B11 CuTi, Ta_Ti, 1 out of 16
functional: DFT (PBEsol)
substitution energy E_sub: 0.33 eV

ZrRb2Cl4Br2 [#12], (010)-oriented surface, t_film = 10.9 Å
functional: DFT-LDA
remark: doubtful: it includes the strain energy of another functional's geometry
surface formation energy: 0.12 J m⁻²

Ir2YSi2 [#67], Zr_Y, 1 out of 6
functional: r2SCAN meta-GGA
cell parameter a: 5.803 Å
length of lattice vector b: 5.804 Å
c lattice constant: 9.783 Å
mean distance between the dopant and its 16 nearest neighbours: 3.145 Å
relative change in volume per atom: -0.849 %

FePt2Au, (11-20) film, about 8 Å thick
functional: r2SCAN meta-GGA
electronic DOS in a window of about ±0.2 eV centered on the Fermi energy: 0.608 states/eV per atom
spin polarization near the Fermi level: -53.35 %
largest local magnetic moment (spin contribution): 3.381 μB